{"formula": "Al₃B₅N₆P₂", "sg": "P3m1", "xc": "HSE06@PBE", "calculated band gap [eV]": 0.56}
{"formula": "alpha-CsSb", "sg": "P212121", "xc": "rev-vdW-DF2", "calculated smallest direct gap [eV]": 0.522, "lab value": "band gap = 0.8 eV"}
{"formula": "Sr3SnI8", "sg": "P3m1", "xc": "optB88-vdW", "volume [Å³/atom]": 44.0}
{"formula": "cesium lead tin chloride (Cs₂PbSnCl₆)", "sg": "P4/m", "case": "-3% uniaxial deformation along [110], cell otherwise fixed", "xc": "DFT-PBEsol", "mean distance to the nearest neighbour [Å]": 2.902, "shortest distance from Cl to its first shell of neighbours [Å]": 2.719, "longest distance from Cl to its first shell of neighbours [Å]": 2.835}